triclinic GeSiS$_2$Se$_2$ (P1), P1 order with 58% unlike pairs
functional: DFT (r2SCAN)
total energy with respect to the C2 configuration with 67% unlike-atom pairs: 0.947 meV/atom

monoclinic SnGe$_2$O$_6$ (C2), P1 order with 33% unlike pairs
functional: DFT-PBE
total energy with respect to the C2 configuration with 67% unlike-atom pairs: 8.913 meV/atom